Computed values

With r²SCAN, we obtain for PtLa2Si2 (C2/m) an average Bader volume per La atom of 23.5 Å³, an average Bader volume per Pt atom of 25.7 Å³ and an average Bader volume per Si atom of 21.9 Å³.
With r²SCAN, we obtain for SbOF3 (P2_12_12_1) an incompressibility of 47 GPa.
Calculations on Li2CdSb (Fm-3m) with r²SCAN yield a 450 nm reflectance of 62 %, a 550 nm reflectance of 58 %, a 633 nm reflectance of 45 % and a 650 nm reflectance of 45 %.
Calculations on NbFeNiO4F2 (Pm) with r2SCAN+U yield a convex hull distance ΔE_hull of 33 meV/atom and a ρ of 5.09 g/cm^3.
With r2SCAN+U, we obtain for FeNi3Li3O8 (P-1) a density-of-states mass of conduction electrons of 2.8 m0, an effective density of states for electrons at T = 300 K of 1.2e+20 cm⁻³, an energy offset of the next same-spin conduction band of 0.55 eV, an energy offset to the CBM of the other spin channel of 0.21 eV, a hole effective mass mh* of 1.7 m0 and a density-of-states mass md* for holes of 1.2 m0.
Calculations on PtAu5 (Cmmm) with r²SCAN yield a per-atom electron population of the occupied Pt(5d) states of 9.2, a centre of gravity of the occupied Pt 5d states with respect to the Fermi energy of -2.38 eV, a per-atom electron population of the occupied Au(5d) states of 9.7 and a centre of gravity of the occupied Au 5d states with respect to the Fermi energy of -4.27 eV.
With r2SCAN+rVV10, we obtain for VNiK2S4 (Fddd) a principal component of the electric field gradient at the sulfur site of 4.30 ×10²¹ V/m², an EFG asymmetry parameter η at the S site of 0.51, a S NQCC (absolute value) of 7.21 MHz and a highest-frequency S NQR line of 3.75 MHz.
With r2SCAN+rVV10 shifted to the HSE06 gap, we obtain for TlCuSe (P4/nmm) an ordinary refractive index at 589 nm of 4.32 and a c-axis refractive index at 589 nm of 4.35.
With r2SCAN+rVV10, we obtain for SnGaCsS4 (P2_1/m) an atomic volume of 29.0 Å3/atom.
Calculations on Bi3O4F (C2) with r²SCAN yield a convex hull distance ΔE_hull of 31 meV/atom, a cohesive energy (E_coh) of 3.89 eV/atom, a ρ of 8.35 g/cm^3 and an energy of formation including the spin-orbit interaction of -1.337 eV/atom.
With r²SCAN, we obtain for AlZnAg5 (Cmcm) an unscreened free-electron (Drude) plasma energy of 6.34 eV, an unscreened plasma energy (minimum over polarisation directions) of 5.94 eV, a lowest-energy plasmon of 8.82 eV, a −ε′/ε″ (633 nm) of 1.0, an opaque-surface solar absorptance α_sol of 24 % and a visible light transmission (VLT) through a 10 nm film of 28 %.
Calculations on SnCu4Ba2Sb3 (P-4m2) with r²SCAN yield a 5d-projected local density of states at the Fermi level per eV per barium atom of 0.26, a 3d-projected local density of states at the Fermi level per eV per copper atom of 0.13, a 5s-projected local density of states at the Fermi level per eV per tin atom of 0.020, a 5p-projected local density of states at the Fermi level per eV per tin atom of 0.48, a 5s-projected local density of states at the Fermi level per eV per antimony atom of 0.026 and a 5p-projected local density of states at the Fermi level per eV per antimony atom of 0.40.